{"compound": "HfO₂ (hafnium oxide)", "space_group": "Pca2₁, orthorhombic", "system": "Ba replacing Hf", "method": "HSE", "d_min(Ba–O), q = 0 [angstrom]": 2.33, "displacement of Ba from the lattice site in charge state 0 [angstrom]": 0.21, "d_min(Ba–O), q = -1 [angstrom]": 2.33, "displacement of Ba from the lattice site in charge state -1 [angstrom]": 0.24, "d_min(Ba–O), q = -2 [angstrom]": 2.31, "displacement of Ba from the lattice site in charge state -2 [angstrom]": 0.16}
{"compound": "bixbyite indium oxide", "space_group": "Ia3̄, cubic", "system": "Ba replacing In, 8a site, CN = 6 (O), d_avg = 2.18 Å", "method": "HSE", "d_min(Ba–O), q = +3 [angstrom]": 2.42, "displacement of Ba from the lattice site in charge state +3 [angstrom]": 1.00, "d_min(Ba–O), q = 0 [angstrom]": 2.49, "displacement of Ba from the lattice site in charge state 0 [angstrom]": 0.37, "d_min(Ba–O), q = -1 [angstrom]": 2.49, "displacement of Ba from the lattice site in charge state -1 [angstrom]": 0.40}